CaMnTeO₆ in P312, evaluated at temperature T = 600 K by r2SCAN+U => a-axis lattice thermal conductivity 7.9 W/(m K), lattice thermal conductivity κl in the b direction 7.9 W/(m K), phonon thermal conductivity parallel to c 2.9 W/(m K)
lithium strontium orthosilicate in P3₁21, evaluated at temperature T = 300 K by r2SCAN meta-GGA => phonon thermal conductivity 3.9 W/(m K), phonon thermal conductivity of the isotopically pure crystal 3.9 W/(m K), lattice thermal conductivity of a polycrystal with 100 nm grains 2.9 W/(m K), lattice heat diffusivity 1.5 mm²/s, heat capacity at constant volume (Cv) 2.57 MJ/(m³ K), heat-capacity-weighted anharmonic phonon linewidth as a percentage of frequency 1.9
FeRuP₄ in P2/m, evaluated at temperature T = 300 K by r2SCAN meta-GGA => a-axis lattice thermal conductivity 42 W/(m K), lattice thermal conductivity κl in the b direction 48 W/(m K), phonon thermal conductivity parallel to c 41 W/(m K)
MnV₂O₅ in Cmcm, evaluated at temperature T = 600 K by r2SCAN+U => a-axis lattice thermal conductivity 4.9 W/(m K), lattice thermal conductivity κl in the b direction 4.8 W/(m K), phonon thermal conductivity parallel to c 4.9 W/(m K)
CaBe₂As₂ in P3̄m1, evaluated at temperature T = 300 K by r2SCAN meta-GGA => a-axis lattice thermal conductivity 31 W/(m K), lattice thermal conductivity κl in the b direction 31 W/(m K), phonon thermal conductivity parallel to c 16 W/(m K)
monoclinic copper niobate, evaluated at temperature T = 600 K by r2SCAN meta-GGA => phonon thermal conductivity 2.4 W/(m K), phonon thermal conductivity of the isotopically pure crystal 2.4 W/(m K), lattice thermal conductivity of a polycrystal with 100 nm grains 2.1 W/(m K), lattice heat diffusivity 0.71 mm²/s, heat capacity at constant volume (Cv) 3.34 MJ/(m³ K), heat-capacity-weighted anharmonic phonon linewidth as a percentage of frequency 4.8
ThP₂S₆ in P4₂/m, evaluated at temperature T = 300 K by r2SCAN+rVV10 => phonon thermal conductivity 1.9 W/(m K), phonon thermal conductivity of the isotopically pure crystal 1.9 W/(m K), lattice thermal conductivity of a polycrystal with 100 nm grains 1.2 W/(m K), lattice heat diffusivity 1.4 mm²/s, heat capacity at constant volume (Cv) 1.34 MJ/(m³ K), heat-capacity-weighted anharmonic phonon linewidth as a percentage of frequency 1.9
BaYCuS₃ in Cmcm, evaluated at temperature T = 300 K by r2SCAN meta-GGA => a-axis lattice thermal conductivity 3.6 W/(m K), lattice thermal conductivity κl in the b direction 1.8 W/(m K), phonon thermal conductivity parallel to c 2.3 W/(m K)